Relaxed structures from a DFT study of Bi on P's site at the In core of the 30° Shockley partial in InP (F-43m)

They can include metastable forms and reference structures, such as a clean host or a free molecule. Learned potentials proposed many of the starting structures, and made any amorphous part.

The defect in the dipole's cell (BiIn288P287), relaxed in r2SCAN:
576
Lattice="22.3452 -20.4671 0.9988 21.172 20.4671 -0.9253 0 0 16.707" pbc="T T T"
P 13.019 9.765 -0.385
In 27.548 7.224 -0.252
P 27.512 9.779 -0.254
In 15.442 10.624 -0.266
In 29.91 10.637 -0.334
P 17.895 6.386 -0.223
P 25.143 6.375 -0.191
In 20.313 7.228 -0.189
P 20.285 9.782 -0.204
In 22.698 10.629 -0.2
P 15.474 13.185 -0.239
P 22.702 13.186 -0.159
In 17.898 14.037 -0.16
In 25.107 14.038 -0.195
In 25.216 3.819 -0.129
P 25.137 16.593 -0.111
In 15.857 0.439 0.036
In 22.937 0.414 0.031
P 18.003 16.593 -0.038
In 20.416 17.472 -0.039
P 13.521 -0.483 0.142
In 13.547 -3.038 0.295
In 27.952 -2.978 0.257
P 30.534 -7.221 0.393
P 32.991 -3.713 0.421
In 11.176 -6.571 0.487
In 32.949 -6.297 0.491
P 11.227 -4.055 0.496
In 33.536 0.616 0.494
P 8.738 -7.287 0.625
In 6.352 -3.005 0.742
In 35.468 -2.935 0.844
P 6.399 -0.442 0.877
In 4.067 0.472 0.997
P 42.983 -0.437 1.115
In 40.587 0.426 1.196
P 4.412 3.007 1.247
P 35.789 -0.439 1.267
In 6.863 3.836 1.307
P 6.925 6.392 1.423
In 35.916 3.901 1.494
P 9.979 -0.64 1.633
P 35.978 6.45 1.55
In 9.363 7.208 1.62
P 11.895 2.918 1.721
P 33.578 3.005 1.694
In 31.15 7.286 1.721
P 31.131 9.832 1.742
In 11.799 10.671 1.668
In 14.306 3.818 1.849
P 14.251 6.372 1.773
P 28.757 6.407 1.837
P 16.66 9.781 1.833
In 26.31 10.631 1.84
In 28.814 3.85 1.88
P 21.523 6.377 1.906
In 16.672 7.224 1.857
In 23.933 7.225 1.894
P 23.904 9.781 1.885
In 19.08 10.628 1.887
P 19.101 13.185 1.928
P 26.307 13.186 1.877
In 21.514 14.042 1.941
P 19.18 2.974 1.955
P 26.422 2.974 1.966
In 21.592 3.823 1.97
P 21.588 16.599 2.041
In 23.993 17.471 2.008
P 24.168 -0.438 2.12
P 31.538 -0.331 2.088
In 12.246 0.408 2.146
In 19.339 0.426 2.135
In 26.568 0.419 2.09
P 16.941 -0.432 2.185
P 19.542 -17.479 2.299
In 21.947 -16.615 2.252
P 22.012 -14.057 2.337
In 24.427 -13.205 2.343
In 21.992 -6.391 2.341
P 21.913 -3.837 2.268
In 17.096 -2.984 2.298
In 24.322 -2.989 2.279
In 17.208 -13.188 2.394
P 17.204 -10.634 2.427
P 24.45 -10.646 2.373
In 19.611 -9.791 2.377
In 26.871 -9.797 2.418
P 19.582 -7.236 2.36
P 26.863 -7.237 2.386
In 14.75 -6.407 2.449
P 14.704 -3.851 2.409
P 29.247 -3.813 2.35
In 31.656 -2.854 2.409
In 29.286 -6.372 2.457
In 9.966 -3.104 2.479
P 31.73 -10.684 2.564
In 12.375 -9.82 2.568
P 12.356 -7.27 2.612
P 34.167 -7.221 2.602
In 7.535 -6.437 2.719
In 36.602 -6.405 2.837
P 7.565 -3.886 2.778
In 7.832 0.432 2.805
P 36.667 -3.845 2.937
In 39.105 -2.991 3.029
P 2.991 -0.437 3.108
In 0.605 0.439 3.171
P 39.348 -0.439 3.261
In 36.956 0.457 3.331
P 8.14 2.932 3.378
P 37.111 3.011 3.562
In 10.597 3.725 3.748
In 32.376 3.904 3.729
P 10.588 6.309 3.73
In 34.766 7.257 3.653
P 32.353 6.454 3.795
In 13.005 7.211 3.838
P 13.011 9.784 3.775
In 29.924 10.66 3.837
In 27.544 7.253 3.919
P 27.52 9.805 3.922
In 15.436 10.635 3.909
P 15.462 13.198 3.936
P 15.529 2.961 3.972
P 30.009 2.997 3.972
In 17.953 3.815 4.03
In 25.205 3.83 4.037
P 17.891 6.371 3.956
P 25.144 6.386 3.982
In 20.309 7.219 3.991
P 20.293 9.776 3.974
In 22.705 10.631 3.978
P 22.723 13.19 4.016
In 17.887 14.042 4.013
In 25.13 14.051 3.981
In 30.153 0.434 4.054
P 22.805 2.974 4.066
P 17.955 16.601 4.112
P 25.208 16.613 4.063
In 20.376 17.464 4.13
P 20.569 -0.439 4.208
P 27.761 -0.436 4.204
In 15.658 0.418 4.237
In 22.959 0.423 4.19
P 23.14 -17.47 4.34
In 25.559 -16.608 4.343
In 20.701 -2.99 4.346
In 18.343 -16.614 4.397
P 25.633 -14.052 4.436
In 20.803 -13.202 4.431
P 23.209 -7.238 4.437
P 18.304 -3.846 4.381
P 25.561 -3.837 4.377
In 27.983 -2.983 4.404
P 13.219 -0.44 4.371
P 18.395 -14.054 4.474
In 28.057 -13.206 4.503
P 20.816 -10.644 4.464
P 28.092 -10.644 4.518
In 15.996 -9.806 4.525
In 23.231 -9.796 4.458
P 15.97 -7.253 4.52
In 18.372 -6.4 4.45
In 25.628 -6.394 4.461
P 32.976 -3.746 4.525
In 13.475 -2.99 4.477
P 13.597 -10.665 4.623
In 30.52 -9.795 4.631
P 30.529 -7.221 4.567
In 11.114 -6.36 4.673
In 32.953 -6.328 4.662
P 11.058 -3.769 4.69
P 8.733 -7.255 4.8
In 6.447 -2.998 4.909
In 35.42 -2.999 5.016
P 6.751 -0.439 4.999
In 4.308 0.431 5.14
P 42.897 -0.444 5.297
P 35.717 -0.446 5.411
In 40.511 0.433 5.366
P 4.454 2.985 5.413
In 6.891 3.82 5.464
P 6.937 6.381 5.586
In 35.98 3.907 5.677
P 35.967 6.45 5.741
In 33.535 0.668 5.803
In 9.369 7.207 5.788
In 11.801 10.671 5.842
P 11.844 2.883 5.927
P 33.556 3.148 5.873
P 14.238 6.347 5.942
In 31.142 7.282 5.885
P 31.128 9.829 5.91
In 14.278 3.785 6.033
In 28.783 3.866 6.029
P 28.746 6.416 6.002
In 16.662 7.213 6.03
P 16.657 9.774 6
In 26.308 10.625 6.021
P 19.186 2.973 6.131
P 26.4 2.978 6.132
In 21.597 3.822 6.148
P 21.525 6.375 6.084
In 23.934 7.223 6.072
P 23.903 9.778 6.064
In 19.077 10.624 6.057
P 19.104 13.182 6.09
P 26.301 13.178 6.063
In 21.518 14.041 6.108
P 31.356 -0.434 6.22
P 21.598 16.599 6.186
In 24.002 17.479 6.156
P 16.961 -0.442 6.283
P 24.132 -0.443 6.297
In 19.352 0.423 6.269
In 26.521 0.424 6.256
In 21.932 -16.611 6.432
P 21.904 -3.842 6.445
In 24.31 -2.993 6.438
P 19.524 -17.477 6.479
P 22.003 -14.054 6.514
In 24.418 -13.197 6.521
P 24.446 -10.64 6.55
P 19.576 -7.24 6.544
In 21.987 -6.397 6.52
P 14.704 -3.862 6.537
P 29.239 -3.816 6.526
In 17.095 -2.993 6.458
In 17.204 -13.19 6.574
P 17.198 -10.637 6.612
In 19.607 -9.795 6.557
In 26.87 -9.797 6.598
P 26.861 -7.236 6.563
In 14.755 -6.416 6.606
In 29.284 -6.381 6.635
In 31.683 -2.978 6.556
In 12.106 0.4 6.567
P 31.732 -10.685 6.737
In 12.372 -9.828 6.7
P 12.357 -7.28 6.699
P 34.163 -7.221 6.783
In 7.529 -6.451 6.91
In 9.932 -3.104 6.921
In 36.596 -6.393 7.017
P 7.535 -3.905 7.002
P 36.641 -3.827 7.129
In 39.092 -2.999 7.201
P 3.018 -0.426 7.19
In 7.691 0.447 7.232
In 0.623 0.439 7.279
P 39.282 -0.439 7.435
In 36.892 0.455 7.575
P 8.096 2.965 7.58
P 9.938 -0.632 7.747
P 37.095 3.007 7.764
In 34.758 7.289 7.845
In 10.566 3.741 7.943
P 10.579 6.317 7.908
P 13.022 9.761 7.933
In 32.335 3.926 7.999
P 32.346 6.471 7.965
In 13.006 7.196 8.007
In 29.909 10.637 8.011
P 15.557 2.971 8.146
P 29.964 3.041 8.126
P 17.897 6.384 8.13
In 27.541 7.228 8.106
P 27.511 9.782 8.103
In 15.44 10.633 8.077
P 15.471 13.197 8.102
In 30.088 0.508 8.238
P 22.803 2.967 8.249
In 17.969 3.833 8.203
In 25.206 3.823 8.224
P 25.138 6.377 8.164
In 20.315 7.226 8.168
P 20.287 9.781 8.151
In 22.7 10.627 8.157
P 22.705 13.183 8.194
In 17.899 14.039 8.178
In 25.109 14.036 8.159
P 18.006 16.597 8.249
P 25.141 16.591 8.241
P 27.728 -0.436 8.342
In 20.42 17.473 8.285
P 20.52 -0.436 8.393
In 15.86 0.438 8.392
In 22.922 0.413 8.373
P 23.148 -17.473 8.502
In 25.569 -16.612 8.501
P 25.526 -3.848 8.539
In 20.692 -2.987 8.524
P 13.524 -0.484 8.496
In 18.332 -16.617 8.58
P 25.635 -14.056 8.601
In 20.796 -13.207 8.61
P 20.813 -10.65 8.64
In 23.226 -9.802 8.636
P 23.205 -7.246 8.613
In 18.359 -6.393 8.629
In 25.622 -6.403 8.639
P 18.287 -3.837 8.561
In 27.929 -2.986 8.56
P 18.387 -14.059 8.653
In 28.063 -13.222 8.67
P 28.092 -10.657 8.693
In 15.982 -9.796 8.706
P 15.951 -7.24 8.702
P 30.526 -7.234 8.744
P 32.981 -3.751 8.682
In 13.548 -3.038 8.65
P 13.57 -10.625 8.801
In 30.52 -9.81 8.809
In 11.177 -6.573 8.841
In 32.947 -6.336 8.85
P 11.228 -4.057 8.852
P 8.738 -7.287 8.976
In 6.355 -3.006 9.095
In 35.424 -2.91 9.223
P 6.405 -0.444 9.228
In 4.074 0.47 9.346
P 42.954 -0.434 9.442
In 40.552 0.427 9.504
P 35.592 -0.374 9.618
P 4.415 3.003 9.6
In 6.865 3.83 9.66
P 6.923 6.385 9.776
In 35.907 3.894 9.872
P 35.963 6.442 9.912
P 9.981 -0.641 9.989
In 9.362 7.197 9.972
In 11.814 10.625 10.002
P 11.895 2.918 10.074
P 33.515 3.101 10.056
P 14.248 6.375 10.12
In 31.138 7.294 10.066
P 31.127 9.838 10.088
In 14.305 3.82 10.201
P 28.754 6.396 10.188
In 16.671 7.226 10.207
P 16.657 9.783 10.177
P 23.904 9.779 10.243
In 19.076 10.631 10.237
In 26.311 10.628 10.2
P 26.306 13.184 10.234
P 31.225 -0.361 10.311
P 19.183 2.974 10.313
P 26.412 2.972 10.316
In 21.596 3.82 10.331
In 28.807 3.839 10.266
P 21.524 6.375 10.264
In 23.935 7.223 10.255
P 19.099 13.189 10.271
In 21.512 14.045 10.289
In 26.526 0.418 10.425
P 21.582 16.603 10.377
In 23.99 17.469 10.354
In 31.485 -2.862 10.526
P 16.946 -0.431 10.542
P 24.137 -0.447 10.463
In 12.248 0.408 10.499
In 19.346 0.425 10.493
P 19.532 -17.482 10.646
In 21.94 -16.619 10.601
P 21.912 -3.843 10.618
In 24.323 -2.996 10.627
P 22.003 -14.062 10.688
In 24.419 -13.214 10.695
P 24.439 -10.655 10.726
In 19.605 -9.797 10.731
P 26.847 -7.254 10.74
P 19.577 -7.242 10.713
In 21.987 -6.397 10.695
P 29.141 -3.85 10.674
In 17.098 -2.984 10.655
In 17.196 -13.194 10.752
P 17.197 -10.64 10.781
In 26.859 -9.813 10.771
In 14.75 -6.407 10.804
In 29.273 -6.409 10.81
P 14.706 -3.851 10.765
In 9.966 -3.106 10.834
In 33.506 0.646 10.827
P 31.73 -10.698 10.918
In 12.374 -9.822 10.925
P 34.19 -7.28 10.933
P 12.356 -7.272 10.966
In 7.535 -6.438 11.072
P 7.564 -3.887 11.133
In 36.607 -6.4 11.186
In 7.832 0.428 11.16
P 36.735 -3.836 11.254
In 39.168 -3.009 11.342
P 2.987 -0.439 11.448
In 0.6 0.436 11.498
P 39.373 -0.454 11.58
In 36.986 0.41 11.674
P 8.139 2.927 11.733
P 37.103 2.983 11.913
In 34.77 7.262 12.027
In 10.595 3.722 12.102
P 10.586 6.304 12.085
P 13.009 9.772 12.134
In 32.374 3.985 12.165
P 32.338 6.515 12.151
In 13.005 7.202 12.193
In 29.923 10.66 12.19
P 15.528 2.966 12.326
P 30.025 2.971 12.326
P 17.888 6.374 12.309
P 25.15 6.378 12.34
In 20.307 7.223 12.345
In 27.554 7.237 12.284
P 20.287 9.781 12.327
P 27.523 9.793 12.279
In 15.434 10.625 12.256
In 22.701 10.635 12.333
P 15.47 13.188 12.277
In 25.125 14.053 12.335
P 22.816 2.97 12.427
In 17.953 3.817 12.385
In 25.22 3.821 12.408
P 22.716 13.195 12.37
In 17.893 14.041 12.363
P 25.197 16.615 12.417
P 27.672 -0.453 12.545
In 30.053 0.384 12.46
P 17.973 16.598 12.459
In 20.388 17.463 12.477
P 20.578 -0.439 12.569
In 15.661 0.422 12.593
In 22.972 0.418 12.558
P 23.134 -17.475 12.686
In 18.324 -16.618 12.744
In 25.553 -16.617 12.694
P 25.546 -3.851 12.733
P 18.311 -3.844 12.736
In 20.711 -2.991 12.702
P 13.222 -0.438 12.725
P 18.39 -14.058 12.826
P 25.622 -14.063 12.788
In 20.798 -13.207 12.784
P 20.81 -10.649 12.817
In 23.224 -9.802 12.812
P 23.201 -7.246 12.79
In 18.374 -6.398 12.805
In 25.62 -6.405 12.818
Bi 33.036 -3.677 12.819
In 13.475 -2.988 12.831
In 27.962 -2.986 12.778
In 28.046 -13.226 12.855
P 28.071 -10.67 12.872
In 15.999 -9.803 12.883
P 15.972 -7.251 12.875
P 30.498 -7.274 12.925
P 13.6 -10.661 12.979
In 30.496 -9.836 12.986
In 32.956 -6.512 13.025
In 11.114 -6.36 13.027
P 11.059 -3.769 13.045
P 8.732 -7.255 13.153
In 6.439 -3 13.263
In 35.729 -2.883 13.42
P 6.742 -0.44 13.352
In 4.296 0.428 13.49
P 42.919 -0.445 13.631
In 40.54 0.437 13.692
In 33.558 0.629 13.691
P 35.9 -0.385 13.848
P 4.448 2.982 13.766
In 6.886 3.814 13.819
P 6.933 6.375 13.94
In 35.952 3.871 14.041
P 35.978 6.429 14.098
In 9.365 7.198 14.144
P 33.547 3.131 14.235
In 11.807 10.636 14.22
P 11.842 2.883 14.282
P 14.233 6.352 14.304
In 31.134 7.3 14.257
P 31.126 9.843 14.268
In 14.275 3.789 14.389
In 28.835 3.822 14.416
P 21.526 6.376 14.437
P 28.756 6.386 14.364
In 16.658 7.214 14.384
In 23.937 7.221 14.427
P 16.651 9.775 14.355
P 23.902 9.777 14.417
In 19.072 10.628 14.413
In 26.309 10.624 14.374
P 19.098 13.187 14.45
P 26.299 13.178 14.415
P 19.189 2.974 14.485
P 26.429 2.972 14.499
In 21.601 3.821 14.503
In 21.512 14.046 14.464
In 23.992 17.481 14.515
P 16.966 -0.44 14.638
P 31.339 -0.35 14.558
In 19.359 0.425 14.627
P 21.585 16.605 14.553
P 24.154 -0.443 14.67
In 26.549 0.42 14.656
P 19.52 -17.473 14.821
In 21.928 -16.613 14.779
P 21.914 -3.84 14.804
In 17.098 -2.991 14.81
In 24.325 -2.994 14.807
P 22.003 -14.056 14.866
In 17.203 -13.193 14.93
In 24.416 -13.199 14.874
P 24.443 -10.643 14.904
In 19.609 -9.795 14.912
P 19.579 -7.239 14.898
P 26.86 -7.239 14.917
In 21.99 -6.395 14.876
P 14.707 -3.859 14.89
P 29.2 -3.816 14.909
In 12.103 0.4 14.92
P 17.202 -10.638 14.967
In 26.865 -9.799 14.953
In 14.757 -6.413 14.96
In 29.286 -6.378 14.995
P 31.73 -10.697 15.094
In 12.374 -9.824 15.057
P 12.359 -7.276 15.053
In 31.587 -2.851 15.071
P 34.179 -7.268 15.173
In 7.528 -6.453 15.264
In 9.928 -3.104 15.273
In 36.611 -6.428 15.364
P 7.53 -3.906 15.355
P 36.747 -3.876 15.524
P 3.012 -0.424 15.547
In 39.167 -3.009 15.588
In 0.615 0.439 15.635
In 7.684 0.446 15.586
P 39.435 -0.461 15.796
P 8.093 2.964 15.936
In 37.069 0.421 15.965
P 9.934 -0.631 16.098
P 37.123 2.993 16.118
In 34.767 7.293 16.191
In 10.563 3.74 16.299
P 10.578 6.317 16.266
P 32.354 6.491 16.322
In 32.405 3.947 16.381
In 13.003 7.198 16.375
P 15.555 2.971 16.499
P 30.03 3.014 16.518
P 22.81 2.968 16.603
In 17.967 3.835 16.554
P 27.797 -0.428 16.734
In 30.205 0.456 16.72
P 20.532 -0.432 16.751
P 23.143 -17.471 16.854
In 18.338 -16.614 16.935
In 25.565 -16.612 16.853
P 18.29 -3.834 16.914
P 25.543 -3.84 16.916
In 20.695 -2.984 16.879
P 18.401 -14.055 17.005
P 25.635 -14.055 16.954
In 20.806 -13.203 16.964
In 28.063 -13.218 17.023
P 28.095 -10.652 17.046
P 20.819 -10.645 16.995
In 23.231 -9.797 16.992
P 23.211 -7.241 16.968
In 18.363 -6.39 16.983
In 25.629 -6.395 16.994
In 15.988 -9.791 17.059
P 15.955 -7.235 17.055
P 13.578 -10.619 17.153
In 30.522 -9.797 17.159
